BaLaV4As4 (space group P4/mmm) (double counting: fixed, bands: pbesol, kelvin: 600) was studied in PBEsol+DMFT at 600 K with a fixed double counting, where its magnetic-ion contribution to the states at the poorer edge of the DMFT gap (0 if there is no gap or a wide band sets it) equals 0.00 %.

alpha-Cu3(AsO4)2 (space group P21/c, No. 14) (double counting: following, bands: r2scan, kelvin: 600) was studied in r²SCAN+DMFT at 600 K, where its magnetic-ion contribution to the states at the poorer edge of the DMFT gap (0 if there is no gap or a wide band sets it) equals 52 %.

monoclinic Ni3PdSb3 (space group P21/m, No. 11) was studied in r²SCAN+rVV10, where its formation energy per atom equals -0.2 eV atom⁻¹.

hexagonal Ti2Cr2GaC3 (space group P63/mmc, No. 194) was studied in r2SCAN meta-GGA (remark: the magnetic order is undecided), where its magnetic moment equals 0.5 Bohr magnetons per atom.

Within r2SCAN meta-GGA, orthorhombic AuRuO2 (space group Cmc21, No. 36) is found to have an average volume per atom of 13 Å³/atom.

trigonal Ba2ZnCoO4 (space group P3121, No. 152) was studied in r²SCAN+U, where its formation energy per atom equals -2.2 eV atom⁻¹.

orthorhombic ZnSbCl7 (space group Fddd, No. 70) was studied in r²SCAN+rVV10, where its density ρ equals 3.24 g/cc, its decomposition energy ΔEd (compound minus competing phases) equals 1 meV per atom and its cohesive energy equals 2.60 eV atom⁻¹.

tetragonal FePd2Ag (space group P4/mmm, No. 123) was studied in r2SCAN meta-GGA, where its highest magnetic moment on any atom equals 3.53 Bohr magnetons, its saturation magnetisation μ_0M_s equals 0.00 T, its absolute DOS spin polarization at EF equals 0.00 % and its energy by which FM order is favored over the best competing order equals -57 meV per magnetic atom.